Calculations on an interstitial helium atom in PtSnSe [P2_13] with r²SCAN yield a change in total magnetic moment of the cell on adding one He atom of 0.00 Bohr magnetons.
With r²SCAN, we obtain for interstitial He in Hf5N4 [R-3m] a change in total magnetic moment of the cell on adding one He atom of 0.00 Bohr magnetons.
Calculations on an interstitial helium atom in ZrP2 (zirconium diphosphide) [Pnma] with r²SCAN yield a change in total magnetic moment of the cell on adding one He atom of 0.00 Bohr magnetons.
With r²SCAN, we obtain for an interstitial helium atom in Ti2WPd [P4/mmm] a change in total magnetic moment of the cell on adding one He atom of 0.00 Bohr magnetons.